Calculated properties

r2SCAN+rVV10 with HSE06 band edges gives hexagonal PtSn(10-10)/trigonal Si3N4(10-10) (remark: this method failed a lab check: a barrier's change between two metals on one substrate) an electron barrier of 4.13 eV and a hole barrier of 2.02 eV.
r2SCAN with HSE06 band edges predicts that Ge(111) covered by Ni2B (remark: this method failed its lab check) has an electron barrier of 0.61 eV and a hole barrier of 0.05 eV.
r2SCAN+rVV10 with HSE06 band edges predicts that Pm-3m YPt3(110) on Pnma LaLuO3(100) (remark: this method failed a lab check: a barrier's change between two metals on one substrate) has an electron barrier of 3.45 eV and a hole barrier of 3.10 eV.
r2SCAN with HSE06 band edges predicts that LaSi on Si(001), with segregated Sn (remark: this method failed its lab check) has an electron barrier of 0.24 eV and a hole barrier of 0.88 eV.
r2SCAN+rVV10 with HSE06 band edges predicts that Fd-3m YNi2(100) on P42/nmc HfO2(001) (remark: this method failed a lab check: a barrier's change between two metals on one substrate) has an electron barrier of 1.50 eV and a hole barrier of 4.81 eV.
r2SCAN+rVV10 with HSE06 band edges gives cubic PtAl(100)/tetragonal Si3Ge(110) [diamond structure (100)] (remark: this method failed a lab check: a barrier's change between two metals on one substrate) an electron barrier of 0.51 eV and a hole barrier of 0.32 eV.
r2SCAN with HSE06 band edges gives AlP(110) covered by Bi (remark: this method failed a lab check: a barrier's change between two contacts on one III–V crystal; this method failed a lab check: a barrier's change between two nitrides or other such compounds on Si or Ge) an electron barrier of 0.79 eV and a hole barrier of 1.47 eV.
r2SCAN with HSE06 band edges gives InP(100) covered by Er (remark: this method failed a lab check: a barrier's change between two contacts on one III–V crystal; this method failed a lab check: a barrier's change between two nitrides or other such compounds on Si or Ge; 4f levels left out) an electron barrier of -0.02 eV and a hole barrier of 1.36 eV.